First-principles data

PBE+D3(BJ) gives a 2D slab of S5 Ta3 Te1 [Cm] (1 ML) (remark: doubtful) a density of states within about 0.2 eV of the Fermi level of 0.336 states/eV per atom. LDA predicts that a 2D slab of CdI2-type FeBr2 [P-3m1] (2L) has a density of states within about 0.2 eV of the Fermi level of 1.265 states/eV per atom, a spin polarisation near the Fermi level of -100 % and a largest spin moment on one atom of 3.328 μB. LDA predicts that a sheet of NiPS3 [C2/m] (1 layer) (remark: not the ground state; doubtful) has a density of states within about 0.2 eV of the Fermi level of 0.527 states/eV per atom and a spin polarisation near the Fermi level of 1.32 %. PBE+D3(BJ) gives Hg2 Mg1 (101) [I4/mmm] (10.5 Å thick film) (remark: doubtful) a density of states within about 0.2 eV of the Fermi level of 0.353 states/eV per atom. PBEsol predicts that Hf1 N3 Nb1 Ti1 [Imm2] has a density of states within about 0.2 eV of the Fermi level of 0.353 states/eV per atom. r2SCAN gives the (001) surface of beta-FeB [Pnma] (5.9 Å film) a density of states within about 0.2 eV of the Fermi level of 0.391 states/eV per atom, a spin polarisation near the Fermi level of -18.35 % and a largest spin moment on one atom of 2.543 μB. PBE gives Heusler ScCu2In (110) [Fm-3m] (11.2 Å thick film) a density of states within about 0.2 eV of the Fermi level of 0.539 states/eV per atom. PBEsol predicts that Rh3 Si2 [P-3m1] has a density of states within about 0.2 eV of the Fermi level of 0.237 states/eV per atom. WC gives the (100) surface of CeRh2P2 [P4/nmm] (8.2 Å film) a density of states within about 0.2 eV of the Fermi level of 1.138 states/eV per atom. vdW-DF-cx gives a sheet of VPtSe2Te2 [Cm] (2 layers) a density of states within about 0.2 eV of the Fermi level of 0.536 states/eV per atom, a spin polarisation near the Fermi level of 51.24 % and a largest spin moment on one atom of 1.012 μB. PBEsol predicts that Cu1 Ni1 Sb2 (10-10) [P-3m1] (7.0 Å thick film) has a density of states within about 0.2 eV of the Fermi level of 0.557 states/eV per atom. PBE gives the (100) surface of LiFeP [P4/nmm] (5.5 Å film) (remark: doubtful) a density of states within about 0.2 eV of the Fermi level of 0.909 states/eV per atom.